{"compound": "beta-V₄As₃", "method": "DFT-r2SCAN", "ε′(633 nm)": 5.3, "optical dielectric constant (imaginary part, 633 nm)": 18}
{"compound": "K6NbAs3O", "space_group": "P213", "method": "r2SCAN+rVV10 shifted to the HSE06 gap", "direct contribution to the absorption coefficient at 589 nm [per μm]": 15, "ideal solar cell efficiency for a 0.5 μm thick absorber with direct absorption only [%]": 21.0}